When a Zn atom (bonded to 4 O; 3.08 Å from the defect) at an O vacancy holding one H (charge +1; as H on metal; the missing O was bonded to 2 Ga and 1 Zn; nearest metals Ga at 1.8 Å, Ga at 1.9 Å, Zn at 2.6 Å, Zn at 3.0 Å and Zn at 3.2 Å) in underdense amorphous InGaZnO₄ of density 5.24 g/cm³ is calculated with r2SCAN (remark: not checked against measurements; a learned potential made the glass; without the cell's charged background, about 0.2 eV higher per unit of positive charge; with the core hole its sign may differ), the Zn 1s XPS binding energy shift (initial-state approximation) referenced to the mean of all Zn sites in the defect-free film is -0.18 eV and the change in the atom's initial-state Zn 1s binding energy on introducing the defect is 0.03 eV.